First-principles data

PBE0-D3(BJ)//ωB97X-D3(BJ) gives the entrance complex for the ScBr2 + CH3Br abstraction channel of the gas-phase ScBr3 + CH3 reaction (multiplicity = 2) (remark: not checked against measurements) an enthalpy minus the summed enthalpies of the isolated reactants, all at 298 K of -55.9 kJ/mol.
r2SCAN ΔSCF on HSE06 geometries predicts that a Hf atom (bonded to 6 O at 2.01 to 2.21 Å; bonded to the added O; 1.4 Å into the amorphous HfO2 from the interface) at interstitial O (charge +2; 1.8 Å into the amorphous HfO2 from the interface) in a stack of bilayer of a-HfO2 on top of a-SiO2 (remark: atoms' shifts narrowly missed their lab check; one small model of the interface; includes a wider rearrangement of the stack; atoms move off their sites; the frozen core made Hf's shifts 21% too large in test molecules) has an EB(Hf 4f, with defect) − EB(Hf 4f, same atom without defect) of 0.79 eV.
r2SCAN predicts that ZrN (Fm-3m) (under a constant hydrostatic tension of 2 GPa, in tension along [111], other stresses relaxed, stress and strain counted from the hydrostatic state) (remark: past the first instability in r2SCAN) has a lowest phonon frequency at 20% tensile strain (small-supercell wavevectors, translational modes excluded, negative if imaginary) of -3.01 THz, a lowest phonon frequency at 22.5% tensile strain (small-supercell wavevectors, translational modes excluded, negative if imaginary) of -5.37 THz, a lowest phonon frequency at 25% tensile strain (small-supercell wavevectors, translational modes excluded, negative if imaginary) of -7.01 THz and a lowest phonon frequency at 37.5% tensile strain (small-supercell wavevectors, translational modes excluded, negative if imaginary) of -11.93 THz.
DD-PBE0 on HSE06 geometries gives the Be–C complex (Be_Al–C_N) in aluminum nitride (charge -1, spin 1/2, about C3v symmetry, nucleus: Al with 4 N at 1.88 to 1.90 Å, 4.32 Å from the atom with the most spin, mean of 6 alike) a ²⁷Al nuclear quadrupole coupling constant (NQCC) of 2.18 MHz and a Voronoi atomic spin population ρ of 0.002 electrons.
PBEsol predicts that a cluster of 2 Zn atoms on the clean (100) surface of distorted cubic TaN (most stable horizontal arrangement) (remark: a soft, vacancy-free slab, unlike the real crystal) has a minimum Zn–Zn distance within the cluster of 2.48 Å, a shortest adsorbate–N(surface) distance of 2.63 Å, a Q_Bader of the cluster of -0.16 e, a μ_spin(cluster), Hirshfeld of 0.0 Bohr magnetons and an adhesion energy relative to the free cluster frozen in its supported geometry (positive = bound) of 1.85 eV.
collision-limit rate theory on PBE0-D3(BJ)//ωB97X-D3(BJ) gives the gas-phase ligand exchange Ir(cod)Cp + AlCl3 → Ir(cod)Cl + AlCpCl2 (cod: 1,5-cyclooctadiene) (remark: not checked against measurements; no saddle was found, and the real rate may be far lower; one step's saddle wasn't found in DFT) a decadic logarithm of an upper limit on the reaction rate constant in cm³ per molecule per second at 100 °C in the high-pressure limit of -28.2, a decadic logarithm of an upper limit on the reaction rate constant in cm³ per molecule per second at 200 °C in the high-pressure limit of -23.9, a decadic logarithm of an upper limit on the reaction rate constant in cm³ per molecule per second at 300 °C in the high-pressure limit of -21.0 and a decadic logarithm of an upper limit on the reaction rate constant in cm³ per molecule per second at 400 °C in the high-pressure limit of -19.0.
ωB97X-D3(BJ) predicts that the gas-phase formation of Ni(OOH)Cl and HCl from NiCl2 and H2O2 by protonolysis has a new Ni–O bond length in the first product of 1.79 Å, a first-product Mayer bond order for the newly created Ni–O bond of 1.18, a first product's Hirshfeld charge on nickel of 0.40 e, a distance between the newly bonded H and Cl atoms in the second product of 1.28 Å and a Mayer bond order (MBO) of the newly formed H–Cl bond in the second product of 0.99.
r2SCAN+rVV10 predicts that the band of the O-H stretch of hydrogen-bonded OH bonded to two Al (3 modes per cell) at the reacting site after the step O-H* + SiCl4 → O-SiCl3* + HCl on hydroxylated α-Al2O3(0001) with a bridging OH density of 15.3 nm⁻² (simulation cell of 1.4 nm²) (remark: such values missed their lab check in r2SCAN+rVV10; the product may have lower forms) has an intensity-weighted band centre (harmonic) of 3792 1/cm and a harmonic frequency ω of the deuterated analog (D for H) of 2761 1/cm.
r2SCAN+rVV10 predicts that the etch step (*O)3SiF + HF(g) + H2O(g) → (*O)2SiF2 + *OH + H2O(g) (HF breaking the Si-O back bond, with H2O as the proton's relay; biaxially strained by -4%) on α-cristobalite SiO2(101) with 4.9 single silanols per nm² (1.50 nm² cell) has a bond length d_Si–F in the product for the bond formed in the reaction of 1.59 Å and a bond length d_O–H in the product for the bond formed in the reaction of 0.97 Å.
LAK on r2SCAN geometries gives an O atom (bonded to 1 Ga and 2 Zn; to 1 In, 1 Ga and 2 Zn without the defect; 3.56 Å from the defect) at an O vacancy holding one H (charge -1; as H on metal; the missing O was bonded to 2 In and 1 Zn; nearest metals In at 1.8 Å, In at 1.9 Å, Zn at 2.2 Å, Ga at 2.8 Å and Ga at 3.0 Å) in InGaZnO4 in the amorphous state (remark: such values missed their lab check; a learned potential made the glass; the structure isn't a minimum in HSE06; it may ionize in a larger cell; metals trap two of the electrons, and in HSE06 such forms are almost never as stable as charge +1; the sign means little, as η is near 1) an electric quadrupole coupling constant C_Q of the O-17 nucleus of 3.16 MHz.
r2SCAN on r2SCAN+rVV10 geometries predicts that a surface Hf atom (bonded to 6 O, and to O of the adsorbate; 1.6 Å below the adsorbate-free surface's top heavy atom) beside reacted CoCp(CO)2 (turned into C7H7CoNO2 (with NH2 from the slab, on Hf)) on monoclinic HfO2(001) after amination, with bridge-bonded NH2 at 3.8 nm⁻² and bridge-bonded OH at 3.8 nm⁻² (adsorbate coverage of 0.95 per nm²) (remark: the surface is metastable, as it has a lower form; other products may be lower; less sure, as electrons probably drifted into a level that the hole pulls down) has a Hf Bader charge (core-hole state, incl. hole charge) of 2.76 e.
optB88-vdW//rev-vdW-DF2 gives MoCl4* + SiH3* → MoCl3* + SiH3Cl* over the Mo/Si-terminated (110) surface of the tetragonal polymorph of MoSi2 (remark: this method puts whole depositions too far uphill) a surface reaction energy ΔE, each adsorbate in its own cell of 0.48 eV.
PBEsol predicts that HfO2 (polar orthorhombic, No. 29) doped with Si and Ti on 6.25% and 6.25% of the cation sites respectively (zero external stress, random alloy modelled by one Hf28Si2Ti2O64 SQS) (remark: not checked against measurements; the polar phase is strongly distorted) has a direction-averaged optical permittivity of 5.13.
PBEsol ΔSCF on r2SCAN+rVV10 geometries predicts that a C atom (in a molecule with no bond to the surface; bonded to 2 H, O and C; one of 3 alike) of intact adsorbed (3-aminopropyl)triethoxysilane on β-Si3N4(0001) surface with 6.0 NH2 and 6.0 NH groups per nm² (adsorbate coverage of 0.67 per nm²) (remark: not checked against measurements) has a core-level C 1s binding-energy shift (relative to C bonded to 2 H, O and C in gaseous APTES) of -0.85 eV.
ωB97M-V//r2SCAN+rVV10 predicts that acetic acid adsorbed on Ge(111), with one Cl on each top Ge atom (adsorbed without dissociation, 0.80/nm²) (remark: not checked against measurements) has an adsorption energy (negative if bound) of -0.25 eV.
r2SCAN predicts that O-site C (C_O) in A-lanthanum oxide (total magnetization (μB): 1 for q = -1, 0 for q = -2) (remark: such values missed their lab check) has a Franck–Condon shift dFC in charge state -1, from the geometry of charge state -2 of 0.68 eV, a Huang–Rhys factor on the q = -1 potential energy surface, starting from the q = -2 structure of 18, an effective vibrational quantum ħΩ at charge -1 along the generalized coordinate Q between charge states -1 and -2 of 27 meV, a Franck–Condon shift dFC in charge state -2, from the geometry of charge state -1 of 0.68 eV, a Huang–Rhys factor on the q = -2 potential energy surface, starting from the q = -1 structure of 18 and an effective vibrational quantum ħΩ at charge -2 along the generalized coordinate Q between charge states -1 and -2 of 27 meV.
PBEsol gives the band of the C-C stretch of CH bonded to two C and Rh (mixed with the skeletal bend at Rh bonded to two C and 9 Rh; the lower in wavenumber of 2 such; one mode per cell) at the reacting site before the step C5H5* + H* → CpH (earlier: CpH dissociates at a bond to H) on bare Rh(111) (1.0 nm² cell) (remark: such values missed their lab check in r2SCAN+rVV10) a harmonic frequency of 981 1/cm.
ωB97M-V/SMD//B3LYP-D4 gives the aqueous cleavage of the Si-C bond of SiF3-C2H5 (a cluster model of a low-k film, as made or after a plasma) by OH⁻ (3 further explicit waters, etchant at 1 mol/L, associative path) (remark: this method missed its lab check) a ΔG‡(25 °C, largest rise from reactants or any earlier minimum) of 141.2 kJ/mol, a log₁₀(k_TST/s⁻¹) per bond (25 °C, [etchant] = 1 M) of -11.9 and a log10 of the dilute-limit bimolecular TST rate constant per bond in M⁻¹ s⁻¹ at 25 °C of -3.9.
RPBE on r2SCAN geometries gives an interstitial Ag atom (Ag_i) in palladium silicide (P-62m, no. 189) (remark: not checked against measurements) an Ag defect formation energy (reference: elemental bulk Ag) of 0.84 eV.
HSE06 on r2SCAN+rVV10 geometries gives tetragonal (P42/nmc) ZrO2 with Al on 6.25% of the cation sites and V on 6.25% of the cation sites (stress-free, one quasi-random Zr28Al2V2O64 cell) (remark: the same calculation in r2SCAN+rVV10 missed its lab check; the tetragonal cell is distorted, and is tetragonal only on average) an E − E_mono of 8.2 meV per formula unit.
transition-state theory on RPBE with r2SCAN+rVV10's prefactor gives a Sb adatom on Zn(0001) (remark: the same calculation in r2SCAN+rVV10 missed its lab check on barriers; only a scale, as the barrier is under 3 kT) a surface-diffusion hop rate per path, lowest-barrier direction, 400 °C of 1.2e+11 s⁻¹.
PBEsol predicts that P diffusion along the coincidence interface of Rh(111) with Al-terminated α-Al2O3(0001) (matched at 3:1 surface cells, rotated by 30°, Al2O3 strained by -2.2% and -2.2%) (remark: the same calculation in r2SCAN missed its lab check; an idealized interface; the cell's two interfaces act on each other across the thin layer) has a segregation energy, E_seg, with respect to the most stable bulk site in Rh (negative for attraction) of -0.87 eV.
HSE06 on r2SCAN geometries gives an O atom (bonded to 2 Ga and 2 Zn at 1.82 to 2.29 Å) in amorphous GaZnO_x (Ga/Zn = 5/1) (quenched sample no. 3, free of defects) (remark: such values missed their lab check; a learned potential made the glass; the sign means little, as η is near 1) an electric quadrupole coupling constant C_Q of the O-17 nucleus of -3.49 MHz.
rev-vdW-DF2 predicts that a 6-layer stack of BN in Ab Bc Ca Ab Bc Ab stacking (site order: bottom to top, uppercase = anion) (remark: not checked against measurements) has a lattice constant a (taken from the isolated layer and kept fixed) of 2.509 Å, a dipole potential step (upper vacuum relative to lower vacuum) of 424.9 mV and a 2D polarization Pz (+z upward, normal to the layers) of 3.762 pC/m.
RPBE on rescaled r2SCAN geometries predicts that an interstitial Cl atom (Cl_i) in silver (Fm-3m, no. 225) (p(HCl) = p(H2) = 1 bar, assuming no compound formation) (remark: not checked against measurements) has a base-10 logarithm of the solid solubility of chlorine at 100 °C in atoms per matrix atom of -46.0, a base-10 logarithm of the solid solubility of chlorine at 400 °C in atoms per matrix atom of -27.6 and a base-10 logarithm of the solid solubility of chlorine at 800 °C in atoms per matrix atom of -19.1.
r2SCAN gives a Si₂Ge≡Ge• centre near the SiO2/relaxed Si0.25Ge0.75(001) interface (0.9 Å into the Si0.25Ge0.75 from interface 1, total charge 0, reaction: Ge-H + H′2 → Ge-H′ + HH′) (remark: one path at one site in one model; the same calculation in HSE06 missed its lab check) an activation energy of the forward reaction of 3.00 eV.
harmonic transition-state theory on RPBE//rev-vdW-DF2 predicts that the reaction Zr(N(CH3)2)3(Cp)* + H* → Zr(N(CH3)2)3* + CpH* on Al-terminated D023-ZrAl3(110) (remark: a lower path, on which other bonds change too, may exist; a lower minimum lies just before the saddle) has a log10(kf/s⁻¹) at 200 °C, per site at unit coverages of -5.2, a log10(kf/s⁻¹) at 300 °C, per site at unit coverages of -2.2 and a log10(kf/s⁻¹) at 400 °C, per site at unit coverages of -0.1.
rev-vdW-DF2 gives the reaction SiCl* → Cl* + Si* on Co/Si-terminated CoSi2(110) a breaking Si-Cl bond distance at the TS of 2.77 Å, a TS imaginary mode frequency with a frozen slab (absolute value) of 127 1/cm, a net Bader charge of the adsorbate at the transition state of -0.21 e and a ZPE correction to Ea,fwd of -0.03 eV.
r2SCAN+rVV10 gives the reaction SiH3(NiPr2) → SiH3* + NiPr2* (dissociative adsorption) on TiO2(101) (anatase), bare (simulation cell of area 1.16 nm²) a saddle-point distance R(Si···O) of the bond formed in the reaction of 1.75 Å, a saddle-point distance R(N···Ti) of the bond formed in the reaction of 2.25 Å and a TS bond length of the scissile Si-N bond of 2.08 Å.
harmonic transition-state theory on r2SCAN+rVV10//rev-vdW-DF2 predicts that the reaction Ru(EtCp)(dmpd)* → Ru(EtCp)* + dmpd* on Ru(0001) precovered with 7.5 CO per nm² (1.59 nm² cell, dmpd: 2,4-dimethylpentadienyl) (remark: the same calculation in rev-vdW-DF2 missed its lab check on clean surfaces' barriers; the barrier may be too high, as the path starts above the reactants' lowest state; DFT didn't follow the whole path; may be too fast, as any rise to the separated fragments isn't counted) has a log10 k_fwd (s⁻¹) at 200 °C of -3.9, a log10 k_fwd (s⁻¹) at 300 °C of -1.1 and a log10 k_fwd (s⁻¹) at 400 °C of 0.9.
transition-state theory on r2SCAN+rVV10 gives a single manganese adatom on copper (110) subjected to 3% in-plane biaxial compression (remark: not checked against measurements; the prefactor is assumed, and may be tenfold off) an exchange rate per path with a surface atom at 25 °C of 4.2e+09 s⁻¹, an exchange rate per path with a surface atom at 100 °C of 1.5e+10 s⁻¹ and an exchange rate per path with a surface atom at 250 °C of 6e+10 s⁻¹.
DD-PBE0 on HSE06 geometries predicts that the Al–Ti complex (Al_Zr–Ti_Hf) in HZO (Pc, no. 7) (polar orthorhombic phase, Hf and Zr in alternate (001) planes, charge 0, spin 1/2, about C1 symmetry, nucleus: Zr with 7 O at 2.03 to 2.30 Å, 3.69 Å from the atom with the most spin) (remark: a lower, rearranged state exists; the isotropic part is numerically unsure by about 3 MHz; the isotropic part lacks core polarization) has an isotropic hyperfine parameter a for zirconium-91 of 2.14 MHz.